Simulation summary

* Cu$_{2}$ZnSiSe$_{2}$S$_{2}$ in #5: DFT (r2SCAN) modulus of rigidity 34.7 GPa, modulus of elasticity in tension 90.9 GPa, Poisson ratio 0.31, mass density 4.73 g/cm3, bulk modulus B 79.6 GPa, universal anisotropic index 0.75
* GaTiSnCl$_{6}$ in #5: r2SCAN+U+rVV10 closest Ti–Cl contact distance 2.37 Å, closest Sn–Cl contact distance 2.67 Å, closest Ga–Cl contact distance 2.81 Å